Q: What does r²SCAN molecular dynamics give for the recoil ejection of Ga from the surface of adsorbate-free GaN(10-10) (kick 25° from the outward normal at a random open azimuth to the Ga atom, which has 3 Ga-N bonds to the surface and lies 0.26 Å below the highest atom, 0.99 nm² cell at 0 K, one trajectory after a recoil of 10.73 eV)?
A: The sphere-integrated magnetic moment on the Ga after 105.38 fs is 0.01 μ_B and the sphere-integrated magnetic moment on the Ga after 130.64 fs is 0.07 μ_B.